| Crystal | System | Functional | Remark | log10(k_d/s⁻¹) for desorption at 200 °C | log10(k_d/s⁻¹) for desorption at 300 °C | log10(k_d/s⁻¹) for desorption at 400 °C |
|---|---|---|---|---|---|---|
| Rh(acac)3 on Rh(211) | acac: acetylacetonate | detailed balance with unit sticking on optB88-vdW//rev-vdW-DF2 | the same calculation in rev-vdW-DF2 missed its lab check on binding energies | -10.8 | -5.2 | -1.4 |